Computed values

DFT (r2SCAN) gives In2Sr3Ge3O12 garnet a Pugh's ratio B/G of 2.06, a longitudinal elastic wave velocity (v_l) of 6.10 km s⁻¹, a transverse elastic wave velocity v_t of 3.31 km s⁻¹, a Debye sound velocity v_D of 3.69 km s⁻¹, a Debye temperature θ_D of 463 K and a κ_L,min of 1.3 W/m-K.

DFT (r2SCAN) predicts that TaNi2Rh (space group Amm2) has an optical dielectric constant (real part, 633 nm) of 11 and an imaginary relative permittivity (2nk) at 633 nm of 37.

DFT (r2SCAN) gives KCuHfF7 (space group Cmcm) an energy above the ground-state hull of 3 meV per atom, an E_coh per atom of 4.98 eV atom⁻¹, a crystal density of 5.19 g/cc and a DFT+SOC formation energy of -3.248 eV atom⁻¹.

r2SCAN+U predicts that triclinic CaCo3C4O12 (space group No. 1) has a 11 component of the elastic stiffness tensor in Voigt notation of 224 GPa, a 12 component of the elastic stiffness tensor in Voigt notation of 89.1 GPa, a 13 component of the elastic stiffness tensor in Voigt notation of 84.9 GPa, a 22 component of the elastic stiffness tensor in Voigt notation of 201 GPa, a 23 component of the elastic stiffness tensor in Voigt notation of 88.1 GPa and a 33 component of the elastic stiffness tensor in Voigt notation of 182 GPa.

DFT (r2SCAN) predicts that orthorhombic GaCu3Ca4 (space group No. 25) has a perceptual lightness L* of 84, a colour parameter a* of -3, a b* value of 9 and a CIELAB chroma C* of 9.

DFT (r2SCAN) gives orthorhombic Sn2IrSr (space group No. 63) an Ir–Sn nearest-neighbor distance of 2.74 Å and a Sr–Ir nearest-neighbor distance of 3.20 Å.

DFT (r2SCAN) gives tetragonal In3ZnAu4Sr2 (space group No. 115) a maximum ρλ over the transport axes of 23.4 ×10⁻¹⁶ Ω m².

DFT (r2SCAN) predicts that SrV2As2 (space group I4/mmm) has an average interband ε₂ between 800 and 2500 nm of 13.

r2SCAN+rVV10 predicts that monoclinic C9H8N2O2S (space group No. 4) has an average Bader volume of C of 9.5 Å3, an average Bader volume of H of 6.0 Å3, an average Bader volume of O of 13.3 Å3, an average Bader volume of N of 13.1 Å3 and an average Bader volume of S of 33.5 Å3.

DFT (r2SCAN) gives orthorhombic RhPt2Si (space group No. 69) a N(E_F) with SOC of 0.71 per eV per atom and a cohesive energy per atom with spin-orbit coupling (SOC) of 5.58 eV atom⁻¹.

r2SCAN+U gives monoclinic NpMgPb2O6 (space group No. 12) an energy above the ground-state hull of 23 meV per atom and a crystal density of 9.17 g/cc.

DFT (r2SCAN) predicts that monoclinic AuAgCu (space group No. 12) has an unscreened intraband plasma energy of 7.61 eV, a lowest of the three principal unscreened plasma energies of 7.11 eV, a plasmonic figure of merit −ε′/ε″ at 633 nm of 2.5, a solar absorptance at zero transmittance of 20 %, a luminous transmittance of a 10 nm thick film of 48 % and a hyperbolic spectral bandwidth Δ(ħω) of 0.00 eV.

r2SCAN+U gives inverse spinel Ga2NiO4 (space group No. 74) an incompressibility of 212 GPa.

DFT (r2SCAN) gives tetragonal WTi2Mg (space group No. 123) a Ti–W nearest-neighbor distance of 2.70 Å and a Mg–Ti nearest-neighbor distance of 3.01 Å.

DFT (r2SCAN) predicts that rhombohedral In2Zn2Mg2Ca (space group No. 166) has a maximum ρλ over the transport axes of 27.2 ×10⁻¹⁶ Ω m².

r2SCAN+rVV10 gives monoclinic InCdPbCl5 (space group No. 15) a V_zz(Pb) of -12.2 ×10²¹ V/m², a η_Q(Pb) of 0.32, a V_zz(Cd) of -4.88 ×10²¹ V/m², a η_Q(Cd) of 0.23, a V_zz(In) of 6.81 ×10²¹ V/m² and a η_Q(In) of 0.45.